H-covered Si(111) with one adatom bound to each topmost Si, etch step (*Si)SiHCl2 + H2O(g) → *SiH + SiHCl2(OH)(g) (H2O breaking the last Si-Si back bond), 1.15 nm² surface cell by transition-state theory on rev-vdW-DF2//r2SCAN+rVV10 (remark: r2SCAN+rVV10 missed its lab check on barriers) → log10 of the reaction rate per free site in s⁻¹ from the gas phase at 1 Torr and 25 °C -18.4, log10 of the reaction rate per free site in s⁻¹ from the gas phase at 1 Torr and 250 °C -9.5, log10 of the reaction rate per free site in s⁻¹ from the gas phase at 1 Torr and 600 °C -4.6, log10 of the rate constant in s⁻¹ for reaction from the adsorbed state at 25 °C -12.7, log10 of the rate constant in s⁻¹ for reaction from the adsorbed state at 250 °C -2.9
clean Si(001)-2×1, with its top three layers of Ge, reaction Ge2H6(g) → GeH3* + GeH3* (dissociative adsorption; the two halves go to facing atoms of two dimer rows) at whichever two nearby dimer atoms give the lowest path (bare Ge and bare Ge), 2.36 nm² cell by transition-state theory on rev-vdW-DF2//r2SCAN+rVV10 (remark: r2SCAN+rVV10 missed its lab check on barriers) → log10 of the reaction rate per free site in s⁻¹ from the gas at 1 Torr and 400 °C -0.5, log10 of the reaction rate per free site in s⁻¹ from the gas at 1 Torr and 600 °C 0.0, log10 of the reaction rate per free site in s⁻¹ from the gas at 1 Torr and 800 °C 0.4, log10 of the reaction rate per free site in s⁻¹ from the gas at 1 Torr and 1000 °C 0.6, log10 of the rate constant in s⁻¹ from the adsorbed state at 400 °C 6.7, log10 of the rate constant in s⁻¹ from the adsorbed state at 600 °C 7.9
fluorine-covered α-cristobalite SiO2(101) at 4.9 F atoms/nm², etch step (*O)SiF3 + HCl(g) → *OH + SiClF3(g) (HCl breaking the last Si-O back bond; once the site has reacted with 2 HF), 1.63 nm² surface cell by transition-state theory on HSE06-D3(BJ)//r2SCAN+rVV10 with a CCSD(T) cluster correction (remark: r2SCAN+rVV10 missed its lab check on barriers) → log10 of the reaction rate per free site in s⁻¹ from the gas phase at 1 Torr and 25 °C -21.0, log10 of the reaction rate per free site in s⁻¹ from the gas phase at 1 Torr and 250 °C -11.3, log10 of the reaction rate per free site in s⁻¹ from the gas phase at 1 Torr and 600 °C -6.0, log10 of the rate constant in s⁻¹ for reaction from the adsorbed state at 25 °C -14.8, log10 of the rate constant in s⁻¹ for reaction from the adsorbed state at 250 °C -3.7
otherwise H-covered 4H-SiC(000-1), reaction H2(g) + Cl* → H* + HCl(g) (exchange with a surface group; the two bonds swap partners) at a surface C atom, a neighbouring C bears H, 0.98 nm² cell by transition-state theory on RPBE//r2SCAN+rVV10 (remark: not checked against measurements) → log10 of the reaction rate per free site in s⁻¹ from the gas at 1 Torr and 1100 °C -3.9, log10 of the reaction rate per free site in s⁻¹ from the gas at 1 Torr and 1350 °C -2.3, log10 of the reaction rate per free site in s⁻¹ from the gas at 1 Torr and 1600 °C -1.2
NH2/NH-terminated β-Si3N4(0001) (6.0 NH2/nm², 6.0 NH/nm²), etch step (*N)2SiF2 + H2S(g) → (*N)SiF2(SH) + *NH (H2S breaking the Si-N back bond; once the site has reacted with 1 HF; the site also has a dative bond to *NH2), 1.50 nm² surface cell by transition-state theory on RPBE//r2SCAN+rVV10 (remark: r2SCAN+rVV10 missed its lab check on barriers) → log10 of the reaction rate per free site in s⁻¹ from the gas phase at 1 Torr and 25 °C -54.7, log10 of the reaction rate per free site in s⁻¹ from the gas phase at 1 Torr and 250 °C -30.5, log10 of the reaction rate per free site in s⁻¹ from the gas phase at 1 Torr and 600 °C -17.5
clean Ge(111)-2×2 adatom surface, reaction AsH3(g) → AsH2* + H* (dissociative adsorption; AsH2 goes to the Ge adatom and H to the Ge rest atom) at an adatom and the nearest rest atom (bare Ge and bare Ge), 1.66 nm² surface cell by transition-state theory on rev-vdW-DF2//r2SCAN+rVV10 (remark: r2SCAN+rVV10 missed its lab check on barriers) → log10 of the reaction rate per free site in s⁻¹ from the gas at 1 Torr and 300 °C 0.8, log10 of the reaction rate per free site in s⁻¹ from the gas at 1 Torr and 400 °C 1.1, log10 of the reaction rate per free site in s⁻¹ from the gas at 1 Torr and 500 °C 1.3, log10 of the rate constant in s⁻¹ from the adsorbed state at 300 °C 8.0, log10 of the rate constant in s⁻¹ from the adsorbed state at 400 °C 8.5, log10 of the rate constant in s⁻¹ from the adsorbed state at 500 °C 8.8
GaAs(110) surface with every top-layer Ga capped by one OH and every top-layer As capped by one H, reaction O-H* + MoO2Cl2 → O-MoO2Cl* + HCl (first ligand exchange), 1.35 nm² surface cell by transition-state theory on rev-vdW-DF2//r2SCAN+rVV10 (remark: r2SCAN+rVV10 missed its lab check on barriers; the products lie above the transition state) → log10 of the reaction rate per free site in s⁻¹ from the gas at 1 Torr and 300 °C 3.8, log10 of the reaction rate per free site in s⁻¹ from the gas at 1 Torr and 400 °C 3.1, log10 of the rate constant in s⁻¹ from the adsorbed state at 100 °C 6.2, log10 of the rate constant in s⁻¹ from the adsorbed state at 200 °C 7.6, log10 of the rate constant in s⁻¹ from the adsorbed state at 300 °C 8.6, log10 of the rate constant in s⁻¹ from the adsorbed state at 400 °C 9.3